Within r²SCAN, Ti3Ni2Au (P-3m1) is found to have a mean atoms-in-molecules (AIM) basin volume for Ti of 10.5 Å³, a mean atoms-in-molecules (AIM) basin volume for Ni of 16.2 Å³ and a mean atoms-in-molecules (AIM) basin volume for Au of 21.9 Å³.

orthorhombic Ti₄RuIr₃ (No. 69) was studied in r²SCAN, where its mean atoms-in-molecules (AIM) basin volume for Ti equals 8.9 Å³, its mean atoms-in-molecules (AIM) basin volume for Ru equals 18.7 Å³ and its mean atoms-in-molecules (AIM) basin volume for Ir equals 21.2 Å³.

Within r²SCAN, hexagonal Ca₂CrAl₃ (No. 194) is found to have a mean atoms-in-molecules (AIM) basin volume for Ca of 14.7 Å³, a mean atoms-in-molecules (AIM) basin volume for Cr of 22.2 Å³ and a mean atoms-in-molecules (AIM) basin volume for Al of 25.6 Å³.

Within r²SCAN, tetragonal MgPd₁₅Sb₄ (No. 123) is found to have a mean atoms-in-molecules (AIM) basin volume for Mg of 5.5 Å³, a mean atoms-in-molecules (AIM) basin volume for Pd of 16.5 Å³ and a mean atoms-in-molecules (AIM) basin volume for Sb of 17.1 Å³.